Simulation summary

CaIBr (Pnma), temperature: 300 by Boltzmann equation in PET-MAD, on a structure that the potential relaxed and DFT didn't → fractional contribution of the wave-like channel to κ_ph at room temperature from the BTE using a machine-learning potential (MLP) 9 %, fractional four-phonon scattering rate Γ_4/Γ_tot of heat-carrying phonons at room temperature from the Boltzmann transport equation (BTE) using an ML interatomic potential 20 %, Λ_50 at room temperature (phonon BTE, MLIP) 13.8 nm
BiKO₃ (Cmcm), temperature: 300 by r2SCAN meta-GGA → phonon mean free path at 50% cumulative lattice thermal conductivity at room temperature (BTE, r2SCAN) 42.2 nm
Ga₂ZnCu₂Te₅ (C2) by HSE06 hybrid DFT → theoretical energy band gap 1.36 eV
Na2Sc2Sb2O (I4/mmm) by r²SCAN+rVV10 → net magnetic moment μ 0.00 μB per atom
Bi₂Pd₂RhLi (P-3m1) by DFT (PBE) → ΔH_f -0.25 eV per atom
Ti₂Tl₂O₅ (C2/m) by r2SCAN meta-GGA → m_e* 0.56 m_e
Al₃PdLa (I4mm) by r2SCAN meta-GGA → ΔH_f -0.75 eV per atom
ThBi₂Ba₃O₉ (P3c1), spin-paired calculation by r2SCAN meta-GGA → ΔH_f -2.54 eV per atom